Calculated properties

With LAK on r²SCAN geometries, we obtain for a Ga atom (bonded to 4 O; 2.45 Å from the defect) at interstitial H (charge +1; as a hydroxyl; nearest metals Ga at 2.4 Å, Ga at 2.5 Å, In at 2.5 Å, In at 2.6 Å and Zn at 3.3 Å) in InGaZnO₄ with an amorphous structure (remark: such values missed their lab check; a learned potential made the glass; the sign means little, as η is near 1) a quadrupole coupling C_Q of ⁷¹Ga of 15.7 MHz.